Calculated properties

According to PBE, Si3GeN4O2 (P1) has an enthalpy of formation of -1.33 eV/atom.

At the LDA level, YB6 (Pm-3m) shows an enthalpy of formation of -0.41 eV/atom.